DFT results

| formula | method | remark | energy at the step's foot relative to the terrace [eV] |
|---|---|---|---|
| individual Ag adatom at the Pt(111) B-step with triangular microfacets | RPBE | the program warned about an electronic state | -0.343 |
| individual Pt adatom at the Rh(111) B-step with triangular microfacets | r2SCAN+rVV10 | the slab's magnetism may be an artefact | -1.013 |
| a single Zr adatom at a close-packed step of W(110) | r2SCAN+rVV10 | the slab's magnetism may be an artefact | -0.854 |
| individual Pd adatom at the Cu(111) B-step with triangular microfacets | PBEsol | - | -0.880 |